DFT results

Calculations on AlNbCSi (R3m) with LDA yield an electronic density of states near the Fermi level (within about 0.4 eV) of 0.292 states/eV per atom.